At the r2SCAN+rVV10 level, monolayer GeSe (SnS type) (biaxial strain: -4%, starting geometry for relaxation: polar) (remark: not checked against measurements) shows a shortest germanium–selenium distance for 5-coordinate germanium of 2.52 Å and a max. Ge-Se distance (Ge CN = 5) of 3.23 Å.